Li3Zr2Ir3B [#160] / TPSS / computed band gap: 0.0 eV
Ga4P2AsSb [Amm2], -1.5% uniaxial strain along [100] / PBEsol+D3(BJ) / computed band gap: 0.0 eV
LiAg3 [#194] / optB86b-vdW / computed band gap: 0.0 eV
WGeSi [#38], under uniaxial strain of +1% in the [010] direction / LAK / computed band gap: 0.0 eV